{"formula": "Ba2GeO4", "sg": "I4/mmm", "case": "(001) surface, 19.4 Å film", "xc": "hybrid DFT (HSE06)", "surface energy [J/m2]": 0.30}
{"formula": "LaScNi2Si2", "sg": "P-3m1", "case": "(11-20) surface, 8.2 Å film", "xc": "HISS", "remark": "doubtful: it includes the strain energy of another functional's geometry", "surface energy [J/m2]": 1.65}